DFT results

crystal  system  method  remark  result
the reaction Al(CH3)3* → Al(CH3)2* + CH3* on W(110)  -  r2SCAN+rVV10//rev-vdW-DF2  this method puts whole depositions too far uphill  ΔE_rxn (species adsorbed separately) -0.70 eV
model SiOCH: methylated a-SiO2, 2.8 Si-CH3 nm⁻², 1.4 OH nm⁻²  reaction O-H* + Mo(NMe2)4 → O-Mo(NMe2)3* + HNMe2 (Mo(NMe2)4 = tetrakis(dimethylamido)molybdenum), A = 1.45 nm² per cell  ωB97M-V//r2SCAN+rVV10  not checked against measurements; its electronic state is in doubt; one patch of a glass that a learned potential made; the slab may have a lower form  energy of the adsorbed products relative to the separated reactants -1.47 eV; desorption energy of the gaseous by-product 0.63 eV
surface reaction CH2N_ads → CH2_ads + N_ads on single-crystal Ni(111)  -  optB88-vdW//rev-vdW-DF2  not checked against measurements  ΔE_rxn (species adsorbed separately) 0.39 eV
SiH4* dissociation into SiH3* + H* on ScSi(010) (Sc/Si termination, c < a < b setting)  -  optB88-vdW//rev-vdW-DF2  not checked against measurements  ΔE_rxn (species adsorbed separately) -0.31 eV
F-covered Mo(110) (3.6 F atoms per nm² on the terrace)  etch step *MoO2 + *F → MoO2F(g) (the Mo is an adatom, and takes F from the terrace), surface area of 1.12 nm² per cell  RPBE//r2SCAN+rVV10  not checked against measurements; the open-shell product is less sure  reaction energy to the separated products 3.45 eV; product desorption energy 2.72 eV; E_des of the product from its lowest-energy adsorbed state found 3.51 eV
reaction of adsorbed cyclo[CCH(O)CH2CHCHCH] with adsorbed O to adsorbed cyclo[CCH(O)CHCHCHCH] and OH on Ru(10-11)  -  rev-vdW-DF2  not checked against measurements  ΔE_rxn (species adsorbed separately) 0.11 eV
CH2CHCH2(ads) → CH2CHCH(ads) + H(ads) on CoAl(110) with mixed Al/Co termination  -  RPBE//rev-vdW-DF2  not checked against measurements  ΔE_rxn (species adsorbed separately) 0.00 eV
elementary step Mo(NH2)Br3* → Mo(NH2)Br2* + Br* on β-Mo2N(001) (Mo/N termination)  -  rev-vdW-DF2  this method puts whole depositions too far uphill  ΔE_rxn (species adsorbed separately) 0.02 eV
amorphous MoO3 slab with a surface OH density of 4.1 per nm², modeling the native oxide on molybdenum  reaction O-H* + MoO2Br2 → O-MoOBr2(OH)*, A = 1.46 nm² per cell  optB88-vdW//r2SCAN+rVV10  not checked against measurements; one patch of a glass that a learned potential made  energy of the adsorbed products relative to the separated reactants -0.76 eV
(0001)-oriented β-Si3N4 covered by NH2 and NH species at respective areal densities of 6.0 and 6.0 per nm²  etch step (*N)ZrF3 + HF(g) → *NH + ZrF4(g) (HF breaking the last Zr-N back bond; once the site has reacted with 2 HF; Zr in place of the reacting Si atom; the site also has a dative bond to *NH2), simulation cell of 1.50 nm²  RPBE//r2SCAN+rVV10  not checked against measurements  relative energy of the separated products (separated reactants = 0) -0.70 eV; reaction energy from separated reactants to adsorbed products -1.05 eV; desorption energy of the gas-phase product 0.34 eV
reaction BC* → B* + C* on Ni-terminated δ-Ni2Si(100) (axes b < a < c)  -  rev-vdW-DF2  not checked against measurements  ΔE_rxn (species adsorbed separately) 0.64 eV
F atom transfer from adsorbed SiF2N(CH3)2 to the Si-terminated Mo3Si(110) surface, leaving SiFN(CH3)2*  -  RPBE//rev-vdW-DF2  not checked against measurements  ΔE_rxn (species adsorbed separately) 0.41 eV
reaction Ni(CH3C(O)CHC(CH2)O)* → Ni* + CH3C(O)CHC(CH2)O* on Ni/Si-terminated NiSi(111)  -  RPBE//rev-vdW-DF2  this method puts whole depositions too far uphill  ΔE_rxn (species adsorbed separately) -0.28 eV
the reaction acac* + NH3* → Hacac* + NH2* on Rh(211)  Hacac: acetylacetone (enol), acac: acetylacetonate  optB88-vdW//rev-vdW-DF2  not checked against measurements  ΔE_rxn (species adsorbed separately) -0.04 eV
reaction Al(CH3CH(CH2)CH3)* → Al* + CH3CH(CH2)CH3* on Al/Ni-terminated NiAl(110)  -  r2SCAN+rVV10//rev-vdW-DF2  this method puts whole depositions too far uphill  ΔE_rxn (species adsorbed separately) 1.39 eV
the reaction Ir(cod)(Cp)* → Ir(cyclo[CCHCHCHCH])(cod)* + H* on Ir(111)  cod: 1,5-cyclooctadiene  RPBE//rev-vdW-DF2  this method puts whole depositions too far uphill  ΔE_rxn (species adsorbed separately) -1.84 eV
surface reaction CH3NH_ads → CH3_ads + NH_ads at the Hf/N-terminated (100) surface of HfN  -  r2SCAN+rVV10//rev-vdW-DF2  not checked against measurements; the program warned about an electronic state  ΔE_rxn (species adsorbed separately) -0.32 eV
fragmentation of adsorbed Al(C2H5)2(CH3O) into Al(C2H5)(CH3O) and C2H5 adspecies on Al-terminated Al3Ta(110)  -  optB88-vdW//rev-vdW-DF2  this method puts whole depositions too far uphill  ΔE_rxn (species adsorbed separately) 0.16 eV
clean AlN(10-10)  reaction Si (adatom) + Al (top layer) → Si (top layer) + Al (adatom) (an adatom's exchange into the top layer), 1.23 nm² cell  r2SCAN+rVV10  not checked against measurements  reaction energy 0.05 eV
amorphous carbon-doped silicon oxide (SiCOH) with a methyl/Si molar ratio of two thirds (represented by Si27C18O45H54)  reaction Si-CH3 + HCl → Si-Cl + CH4 of one molecule with one Si-CH3 bond, minimum encountered when sampling such bonds  PBE0-D3(BJ) on r2SCAN+rVV10 geometries  the same calculation in r2SCAN+rVV10 missed its lab check on reaction energies; the glass is a bond-switching model  E_products − E_reactants (free molecule and empty glass as reactants, byproduct removed to the gas phase) -1.09 eV
NH2* → NH* + H* on Si-terminated TiSi(210) (b < c < a)  -  RPBE//rev-vdW-DF2  not checked against measurements  ΔE_rxn (species adsorbed separately) -0.22 eV
surface reaction SiHN(C(CH3)(NCH(CH3)2))(CH(CH3)2)(ads) → iPr-amd(ads) + SiH(ads) on Cu(111)  iPr-amd: N,N'-diisopropylacetamidinate  r2SCAN+rVV10//rev-vdW-DF2  not checked against measurements  ΔE_rxn (species adsorbed separately) 0.24 eV
bare Co(0001) slab  reaction MoCl5 → MoCl4* + Cl* at a full inhibitor layer of aniline (bound by aniline → C6H6N* + ½ H2; 2.0 per nm²), less one molecule per cell,, A = 1.47 nm² per cell  optB88-vdW//r2SCAN+rVV10  not checked against measurements; its electronic state is in doubt  energy of the adsorbed products relative to the separated reactants -4.53 eV
Cu2O(100) with 5.6 bridging OH/nm² (model of native copper oxide)  reaction OH* + AcOH → OAc* + H2O (AcOH = acetic acid), A = 1.43 nm² per cell  rev-vdW-DF2//r2SCAN+rVV10  not checked against measurements  energy of the adsorbed products relative to the separated reactants -0.37 eV; overall energy change of reaction from isolated reactants to isolated products -0.10 eV; desorption energy of the gaseous by-product 0.27 eV